AlYSr [Cmcm] was studied in r²SCAN, where its NN Al–Al separation equals 2.66 angstrom, its nearest-neighbour Y–Al distance equals 3.12 angstrom and its nearest-neighbour Sr–Al distance equals 3.38 angstrom. Within r²SCAN, U3YP4 [Cmmm] is found to have a nearest-neighbour U–P distance of 2.83 angstrom and a nearest-neighbour Y–P distance of 2.84 angstrom. Within r²SCAN, RuCuBiO5 [C2/c] is found to have a nearest-neighbour Ru–O distance of 1.80 angstrom, a nearest-neighbour Cu–O distance of 1.90 angstrom and a nearest-neighbour Bi–O distance of 2.16 angstrom. Within r²SCAN, CrCuNaSe3 [P21/m] is found to have a nearest-neighbour Cu–Se distance of 2.36 angstrom, a nearest-neighbour Cr–Se distance of 2.54 angstrom and a nearest-neighbour Na–Se distance of 3.01 angstrom. LaMgPdGe2 [I-4m2] was studied in r²SCAN, where its NN Ge–Ge separation equals 2.49 angstrom, its nearest-neighbour Mg–Ge distance equals 2.63 angstrom, its nearest-neighbour Pd–Ge distance equals 2.63 angstrom and its nearest-neighbour La–Ge distance equals 3.26 angstrom. Within r²SCAN, AlMoSc [Imma] is found to have a NN Mo–Mo separation of 2.60 angstrom, a NN Al–Al separation of 2.68 angstrom and a nearest-neighbour Sc–Al distance of 3.06 angstrom. Bi2In5 [C2/m] was studied in r2SCAN+rVV10, where its NN In–In separation equals 2.99 angstrom and its nearest-neighbour In–Bi distance equals 3.13 angstrom. La2SrH8 [Immm] was studied in r²SCAN, where its NN H–H separation equals 2.32 angstrom, its nearest-neighbour La–H distance equals 2.39 angstrom and its nearest-neighbour Sr–H distance equals 2.42 angstrom. CaNa2AsF [P4/mmm] was studied in r²SCAN, where its nearest-neighbour Na–F distance equals 2.22 angstrom, its nearest-neighbour Ca–F distance equals 2.41 angstrom and its nearest-neighbour Ca–As distance equals 3.13 angstrom. In3LaCl6 [P21/c] was studied in r2SCAN+rVV10, where its nearest-neighbour La–Cl distance equals 2.77 angstrom and its nearest-neighbour In–Cl distance equals 2.93 angstrom. Within r2SCAN+rVV10, C11H11NO4S [P-1] is found to have a nearest-neighbour H–O distance of 1.03 angstrom, a nearest-neighbour C–H distance of 1.08 angstrom, a nearest-neighbour C–O distance of 1.26 angstrom, a NN C–C separation of 1.39 angstrom, a nearest-neighbour C–N distance of 1.43 angstrom and a nearest-neighbour O–S distance of 1.44 angstrom. Within r2SCAN+rVV10, AlPd5I2 [I4/mmm] is found to have a nearest-neighbour Pd–Al distance of 2.67 angstrom, a NN Pd–Pd separation of 2.67 angstrom and a nearest-neighbour Pd–I distance of 2.75 angstrom. Within r2SCAN+rVV10, YbSc2Bi [Cmcm] is found to have a nearest-neighbour Sc–Bi distance of 3.16 angstrom, a NN Sc–Sc separation of 3.17 angstrom and a nearest-neighbour Yb–Bi distance of 3.22 angstrom. Pd5AuGe [P4/mmm] was studied in r²SCAN, where its nearest-neighbour Pd–Ge distance equals 2.48 angstrom and its nearest-neighbour Pd–Au distance equals 2.82 angstrom. Within r²SCAN, B2SO6 [Ibam] is found to have a nearest-neighbour B–O distance of 1.37 angstrom and a nearest-neighbour S–O distance of 1.48 angstrom. NbTe2I2 [C2/m] was studied in r2SCAN+rVV10, where its NN Te–Te separation equals 2.65 angstrom, its nearest-neighbour Nb–Te distance equals 2.82 angstrom and its nearest-neighbour Nb–I distance equals 3.00 angstrom. KGaC2O6 [R-3] was studied in r²SCAN, where its nearest-neighbour C–O distance equals 1.28 angstrom, its nearest-neighbour Ga–O distance equals 1.97 angstrom and its nearest-neighbour K–O distance equals 2.70 angstrom. Within r2SCAN+rVV10, Y4MnSe7 [Cm] is found to have a nearest-neighbour Mn–Se distance of 2.63 angstrom and a nearest-neighbour Y–Se distance of 2.77 angstrom. PtSi2 [C2/m] was studied in r²SCAN, where its NN Si–Si separation equals 2.33 angstrom and its nearest-neighbour Pt–Si distance equals 2.42 angstrom. Within r²SCAN, Pt6TaMg5 [Cmmm] is found to have a nearest-neighbour Mg–Pt distance of 2.67 angstrom and a nearest-neighbour Ta–Pt distance of 2.68 angstrom. BiNi2Se3 [P-3m1] was studied in r²SCAN, where its nearest-neighbour Ni–Se distance equals 2.36 angstrom and its nearest-neighbour Bi–Ni distance equals 2.74 angstrom. Within r²SCAN, RbK5F6 [C2/m] is found to have a nearest-neighbour K–F distance of 2.62 angstrom and a nearest-neighbour Rb–F distance of 2.75 angstrom. Within r²SCAN, Zn4RuTi [F-43m] is found to have a NN Zn–Zn separation of 2.43 angstrom, a nearest-neighbour Ru–Zn distance of 2.85 angstrom and a nearest-neighbour Ti–Zn distance of 2.85 angstrom. Ca2MgMn2O8·2H2O [P-1] was studied in r2SCAN+U, where its nearest-neighbour O–H distance equals 1.00 angstrom, its nearest-neighbour Mn–O distance equals 1.65 angstrom, its nearest-neighbour Mg–O distance equals 2.02 angstrom and its nearest-neighbour Ca–O distance equals 2.34 angstrom. AlZn4La2Ge3 [P-4m2] was studied in r²SCAN, where its nearest-neighbour Zn–Ge distance equals 2.46 angstrom, its nearest-neighbour Zn–Al distance equals 2.57 angstrom and its nearest-neighbour La–Ge distance equals 3.31 angstrom. YTiZn2 [P4/mmm] was studied in r²SCAN, where its nearest-neighbour Ti–Zn distance equals 2.75 angstrom and its nearest-neighbour Y–Zn distance equals 3.07 angstrom. InNi4La2Sb3 [P-4m2] was studied in r²SCAN, where its nearest-neighbour Ni–Sb distance equals 2.51 angstrom, its nearest-neighbour Ni–In distance equals 2.58 angstrom and its nearest-neighbour La–Ni distance equals 3.30 angstrom. Within r²SCAN, Cd2Li2O3 [C2/m] is found to have a nearest-neighbour Li–O distance of 1.90 angstrom and a nearest-neighbour Cd–O distance of 2.25 angstrom. C16H14N2S3 [P-1] was studied in r2SCAN+rVV10, where its nearest-neighbour C–H distance equals 1.08 angstrom, its nearest-neighbour C–N distance equals 1.34 angstrom, its NN C–C separation equals 1.37 angstrom and its nearest-neighbour C–S distance equals 1.71 angstrom. Ag4ZnAl [Cmmm] was studied in r²SCAN, where its nearest-neighbour Ag–Al distance equals 2.71 angstrom and its nearest-neighbour Ag–Zn distance equals 2.71 angstrom. Within r2SCAN+rVV10, Bi2MnSe4 [Fd-3m] is found to have a nearest-neighbour Mn–Se distance of 2.54 angstrom and a nearest-neighbour Bi–Se distance of 2.93 angstrom. MoAcO3 [Imma] was studied in r2SCAN+U, where its nearest-neighbour Mo–O distance equals 2.11 angstrom and its nearest-neighbour Ac–O distance equals 2.49 angstrom.